With DFT-PBEsol, we obtain for the (001) facet of FeSb$_2$ (space group Pnnm, No. 58) (d$_{slab}$ = 6.2 Å) (remark: doubtful) a density of states within about 0.2 eV of the Fermi level of 0.928 states/eV per atom.
With DFT (LDA), we obtain for PbSnSe3 (space group P3m1) a density of states within about 0.2 eV of the Fermi level of 0.252 states/eV per atom.
With DFT-PBEsol, we obtain for a (001) surface slab of FeCo (≈8-Å-thick layer, film plane {110} in the underlying cubic frame, outermost Fe exchanged for Mn) a density of states within about 0.2 eV of the Fermi level of 0.906 states/eV per atom, a spin polarisation near the Fermi level of -25.95 % and a largest spin moment on one atom of 3.143 μB.
With vdW-DF-C09, we obtain for the (100) facet of ZrHfAs$_4$ (space group Pmn2$_1$, No. 31) (d$_{slab}$ = 5.5 Å) a density of states within about 0.2 eV of the Fermi level of 0.428 states/eV per atom.
Calculations on a (001) surface slab of NiPtCo (film thickness ca. 13 Å, {0001} surface in the underlying hexagonal setting) with DFT-PBE yield a density of states within about 0.2 eV of the Fermi level of 1.258 states/eV per atom, a spin polarisation near the Fermi level of -67.75 % and a largest spin moment on one atom of 1.914 μB.
Calculations on a sheet of ZrPtSb2Br2 (space group Pm) (2 layers) with DFT-PBE (remark: doubtful: the cells may differ in a second way, such as a distortion that only some of them made, so their differences needn't come from the stated change) yield a density of states within about 0.2 eV of the Fermi level of 0.522 states/eV per atom.
With DFT-PBEsol, we obtain for the (0001) surface of In (space group R-3m) (22.7 Å film) a density of states within about 0.2 eV of the Fermi level of 0.512 states/eV per atom.
Calculations on the (11-20) facet of Sn$_2$CuCo (space group P-3m1, No. 164) (d$_{slab}$ = 8.0 Å) with DFT-r2SCAN yield a density of states within about 0.2 eV of the Fermi level of 0.720 states/eV per atom.
With BLYP, we obtain for a (10-10) film of CaLi2 (about 11 Å thick) a density of states within about 0.2 eV of the Fermi level of 0.784 states/eV per atom.
With DFT-PBE, we obtain for the (11-20) facet of Si$_2$CGe (space group R3m, No. 160) (d$_{slab}$ = 6.8 Å) a density of states within about 0.2 eV of the Fermi level of 0.276 states/eV per atom.
Calculations on the (111) surface of Mn3Ge (space group Pm-3m) (6.2 Å film) with WC yield a density of states within about 0.2 eV of the Fermi level of 1.316 states/eV per atom, a spin polarisation near the Fermi level of -11.31 % and a largest spin moment on one atom of 2.183 μB.
With PBE+rVV10L, we obtain for an atomically thin sheet of HgSiCSe (space group R3m, No. 160) (4L) a density of states within about 0.2 eV of the Fermi level of 0.352 states/eV per atom.